First-principles data

Compound & Space group & Theory & Remark & Highest phonon wavenumber at q = 0 (without LO–TO splitting) [1/cm] \\
\hline
tetragonal Hf2AuCuSi4 (hafnium gold copper silicide) & P-4m2, tetragonal & PET-MAD-S 1.6 (machine-learned potential) & without LO-TO splitting & 339 \\